DFT results

HSE06, of the electrons alone, at long wavelengths predicts that Hg3Mo2O9 (space group P21/m) has an optical birefringence of 0.250 and an index of refraction (n) of 1.747.